{"formula": "solid W(C5H4tBu)2O", "case": "molecular crystal, space group C2/c, 2 formula units per primitive cell, hypothetical packing copied from the Mo analogue", "xc": "rev-vdW-DF2", "d_avg(W–O) [Å]": 1.758, "d_avg(W–C) [Å]": 2.378, "shortest O···H contact between neighbouring molecules [Å]": 2.37, "shortest O···C contact between neighbouring molecules [Å]": 3.11, "minimum intermolecular H–H distance [Å]": 2.25}